Within PBE+D3(BJ), a nanosheet of ordered In₀.₅Ga₀.₅S₀.₅Se₀.₅ (two layers, turned 180°, Se over In) (remark: doubtful) is found to have an electron affinity (EA) of 4.9 eV.
A sheet of PtO2 (two layers, turned 180°, O over a deeper O) was studied in HSE06@PBE, where its electron affinity (EA) equals 5.1 eV.
Within rev-vdW-DF2, a nanosheet of WTe₂ (two layers, turned 180°, Te over W) is found to have an electron affinity (EA) of 3.8 eV.
A nanosheet of SnS₂ was studied in PBEsol+D3, where its electron affinity (EA) equals 5.3 eV.
Within DFT (PBE), a nanosheet of Bi₂SeTe₂ (remark: doubtful) is found to have an electron affinity (EA) of 4.8 eV.
A nanosheet of InS (two layers, parallel, S over S) was studied in PBE0@PBE, where its electron affinity (EA) equals 4.1 eV.
Within HSE06@PBE, a nanosheet of Bi₂Se₂Te (two layers, turned 180°, Se over Te) is found to have an electron affinity (EA) of 4.6 eV.
A nanosheet of WSeTe (two layers, parallel, Te over Se) was studied in hybrid DFT (HSE06) (remark: doubtful), where its electron affinity (EA) equals 4.4 eV.
A nanosheet of Zn₂PBr (two layers, turned 180°, Br over P) was studied in RPBE (remark: doubtful), where its electron affinity (EA) equals 3.9 eV.
Within DFT (LDA), a nanosheet of MoSe₂ (two layers, parallel, Se over Mo) (remark: doubtful) is found to have an electron affinity (EA) of 4.2 eV.
Within PBE+D3(BJ), a nanosheet of Bi₂Te₃ (two layers, turned 180°, Te over a deeper Te) (remark: doubtful) is found to have an electron affinity (EA) of 4.3 eV.
Within optB86b-vdW, a sheet of InTe (two layers, turned 180°, Te over Te) is found to have an electron affinity (EA) of 4.2 eV.
Within hybrid DFT (HSE06), a nanosheet of MoSSe (two layers, turned 180°, Se over S) (remark: doubtful) is found to have an electron affinity (EA) of 4.9 eV.
Within PBE+D3(BJ), a nanosheet of CdCl₂ (two layers, parallel, Cl over Cd) is found to have an electron affinity (EA) of 4.2 eV.
Within DFT (LDA), a nanosheet of MoS₂ (two layers, parallel, S over S) is found to have an electron affinity (EA) of 4.4 eV.
Within RPBE+D3, a sheet of Bi2Te2S (two layers, parallel, Te over S) is found to have an electron affinity (EA) of 4.4 eV.
A nanosheet of Ge₂Sb₂S₅ (two layers, parallel, S over Sb) was studied in DFT (LDA), where its electron affinity (EA) equals 5.2 eV.
A sheet of BiSbSe2Te (two layers, parallel, Se over Se) was studied in PBEsol+D3, where its electron affinity (EA) equals 4.8 eV.
Within PBEsol+D3(BJ), a nanosheet of ordered AlTe₀.₅Se₀.₅ (remark: doubtful) is found to have an electron affinity (EA) of 3.7 eV.
Within hybrid DFT (HSE06), a nanosheet of BiSbSeTe₂ (two layers, turned 180°, Te over Se) (remark: doubtful) is found to have an electron affinity (EA) of 4.3 eV.
Within rVV10, a nanosheet of ordered In₀.₅Ga₀.₅S (remark: doubtful) is found to have an electron affinity (EA) of 4.7 eV.
Within DFT (LDA), a nanosheet of GeSb₂Se₄ (remark: doubtful) is found to have an electron affinity (EA) of 5.0 eV.
A sheet of PtSSe (two layers, turned 180°, Se over Se) was studied in hybrid DFT (HSE06) (remark: doubtful), where its electron affinity (EA) equals 5.1 eV.
A nanosheet of GaTe was studied in PBE+D3, where its electron affinity (EA) equals 3.8 eV.
A nanosheet of MoTe₂ (two layers, turned 180°, Te over Mo) was studied in MS2, where its electron affinity (EA) equals 4.0 eV.
Within DFT (PBEsol), a sheet of SnBiSbTe4 (two layers, turned 180°, Te over Sb) is found to have an electron affinity (EA) of 4.4 eV.
A nanosheet of BiSbSTe₂ (two layers, parallel, Te over Te) was studied in r2SCAN+D4 (remark: doubtful), where its electron affinity (EA) equals 4.2 eV.
A nanosheet of BP was studied in revTPSS, where its electron affinity (EA) equals 4.1 eV.
Within HSE06@PBE, a nanosheet of WS₂ (two layers, parallel, S over W) (remark: doubtful) is found to have an electron affinity (EA) of 3.6 eV.
Within DFT (PBE), a nanosheet of SnSb₂Te₄ (two layers, turned 180°, Te over Sb) (remark: doubtful) is found to have an electron affinity (EA) of 4.3 eV.
A nanosheet of Bi₂Se₃ (two layers, turned 180°, Se over Se) was studied in PBE+D3, where its electron affinity (EA) equals 5.1 eV.
A sheet of WSe2 (two layers, turned 180°, Se over W) was studied in hybrid DFT (HSE06), where its electron affinity (EA) equals 3.5 eV.